Measurements on CuYO2 (R-3m) find a = 3.533, c = 17.136 Å (delafossite).
Task: estimate the GGA-PBEsol result for delafossite CuYO₂ (No. 166).
Answer: a-axis lattice constant 3.512 Å, lattice parameter c 16.93 Å, mass per unit volume 5.081 g/cc, mean nearest-neighbour distance 1.922 Å and shortest interatomic distance 1.806 Å

Task: estimate the r2SCAN+D3(BJ) result for the In_Se× defect in beta-indium monoselenide (32 atoms per supercell) (remark: doubtful: the moment doesn't fit the electron count, so bands are partly filled on this k-mesh).
Answer: total spin magnetic moment of the cell 0.739 μ_B and highest spin moment of any atom 0.123 μ_B

Task: estimate the RPBE result for rock-salt sodium fluoride(001) surface (No. 225) (11.4 Å thick).
Answer: CBM depth below vacuum 0.64 eV

Q: What does r²SCAN give for Sr₃Si₂Sb₄ (No. 15)?
A: The a-axis lattice constant is 9.769 Å, the b-axis lattice constant is 18.17 Å and the lattice parameter c is 7.961 Å.

Q: What does GGA-PBE give for zirconium carbosulfide MAX phase(112̄0) surface (5.1 Å thick)?
A: The mean nearest-neighbour distance is 2.332 Å, the z_max − z_min of the slab's atomic positions is 3.920 Å and the shortest interatomic distance is 2.200 Å.

Task: estimate the RPBE result for the Sb_Te× defect (3-fold site) in a sheet of Sb₂Te₃ (antimony(III) telluride) (-2% in-plane biaxial strain, 45-atom supercell).
Answer: electron work function 4.79 eV

Q: What does PBE+D3(BJ) give for a 2D slab of Bi₃AsSe₆ (No. 8) (2-layer-thick film)?
A: The calculated energy gap is 0.43 eV.

Q: What does r²SCAN give for the V_N× defect (site 2 of 3) in ordered Hf₀.₆Zr₀.₄N (No. 71) (30 atoms per supercell)?
A: The electronic density of states near the Fermi level (within about 0.4 eV) is 0.293 states/eV per atom.

Task: estimate the GGA-PBEsol result for MgCd₂O₃(112̄0) surface (No. 156) (6.9 Å thick).
Answer: E_vac − E_VBM 5.71 eV

Experimentally, Si0.5Ge0.5 (alloy, amorphous) has an optical gap of 1.45 eV (film, hydrogenated a-Si,Ge:H, about 50 at.% Ge, glow discharge, Tauc plot).
Q: What does PBEsol0 give for ordered Si₀.₅Ge₀.₅(112̄0) surface (No. 187) (d_slab = 11.7 Å, hydrogen termination)?
A: The calculated energy gap is 2.25 eV.

Q: What does GGA-PBE give for the As_C defect (site 5 of 7) in Si₈C₇Ge (No. 6) (dopant: As, 14.3%)?
A: The electronic density of states near the Fermi level (within about 0.4 eV) is 0.100 states/eV per atom.

Q: What does GGA-PBEsol give for the V_Si× defect (site 7 of 7) in ordered Sn₀.₁₂₅Si₀.₈₇₅C (No. 6) (32-atom cell, chemical potentials of the pure elements)?
A: The E_f is 7.33 eV.